First-principles data

r²SCAN run on Co2Sc7Te2 (space group Imm2, no. 44) finished: magnetization M = 0.0 μB/atom
G₀W₀@r2SCAN run on Nb4Ti3Ra2O18 (space group P2_1/c, no. 14) finished: smallest direct quasiparticle gap from G0W0 on top of r2SCAN = 4.58 eV, difference between the direct and fundamental band gaps (G0W0 from r2SCAN) = 0.06 eV
r²SCAN run on ZnSr2P2 (space group Ibam, no. 72) finished: atomic volume = 25 A^3/atom
r²SCAN run on GaCa3N3 (space group P6_3/m, no. 176) finished: magnetization M = 0.0 μB/atom